Computed values

| crystal | case | method | remark | stable charge across the gap of amorphous InGaZnO4 [e] |
|---|---|---|---|---|
| O vacancy with added H near the amorphous SiO<sub>2</sub>/amorphous InGaZnO<sub>4</sub> interface | 2.2 Å into the amorphous InGaZnO4 from interface 2 | HISS | one site in one model; shallow levels aren't counted; the passivant doesn't stay bonded at the defect; includes a wider rearrangement of the stack | 3 |
| an O vacancy near the interface of amorphous Al2O3 on amorphous InGaZnO4 | 4.2 Å into the amorphous Al2O3 from interface 2, at a site bonded to 3 Al | HSE06 | one site in one model; shallow levels aren't counted; a lower structure may be missing | 2 |